Simulation summary

[r²SCAN+U] Ca3Mn2Si3O12 [I4_1/a, no. 88]: conduction-band density-of-states effective mass = 10 m_0, effective density of states in the conduction band at 300 K = 8.3e+20 per cm³, energy separation to the next conduction band of the same spin = 0.00 eV, hole effective mass = 35 m_0, hole density-of-states effective mass = 16 m_0, effective density of states at the valence band edge at 300 K = 1.6e+21 per cm³
[r²SCAN+U shifted to the HSE06 gap] HoYCr2O8 [F222, no. 22]: refractive index at 589 nm for light polarized along a = 2.61, refractive index along the b axis at 589 nm = 2.48, refractive index along the c axis at 589 nm = 2.48